Computed values

1. tungsten molybdenum vanadium sulfide WMo₂VS₈ [P3m1], neutral W-on-Mo antisite (W_Mo) (site 1 of 2), 36-site supercell: PBEsol+DMFT maximum dynamically screened moment of a d shell in the paramagnetic state 0.534 μB, max. instantaneous d moment 1.829 μB
2. intermetallic Fe₂Pt₃(100) slab [Fdd2], d_slab = 6.9 Å: PBEsol+DMFT maximum dynamically screened moment of a d shell in the paramagnetic state 2.899 μB, max. instantaneous d moment 3.034 μB
3. VTaCSi [P-3m1], O substituting for C (next to 6 V), 1 in 8: PBEsol+DMFT maximum dynamically screened moment of a d shell in the paramagnetic state 0.146 μB, max. instantaneous d moment 1.797 μB
4. delafossite cuprous aluminate [R3̄m], substitutional As impurity at the Al site (As_Al), substituted fraction x = 1/7: PBEsol+DMFT maximum dynamically screened moment of a d shell in the paramagnetic state 0.004 μB, max. instantaneous d moment 0.367 μB